Calculated properties

According to r2SCAN+rVV10, RuO4 adsorbed on hydroxylated m-ZrO2(-111), bridging OH coverage 4.5 nm⁻² (1.33 nm² supercell) (remark: includes a rearrangement of the surface) has a minimum O(molecule)–Zr(surface) distance of 2.18 Å, a minimum Ru(molecule)–O(surface) distance of 2.12 Å, a minimum O(molecule)–H(surface) distance of 1.83 Å, a maximum Ru-O bond elongation upon adsorption of 7 % and a Bader charge of the adsorbate of -0.38 e.